| formula | symmetry | system | theory | CO adsorption energy with the functional used in this calculation [eV] |
|---|---|---|---|---|
| Cs2NaErCl6 | Fm-3m | (110) surface | r2SCAN+rVV10 | -0.25 |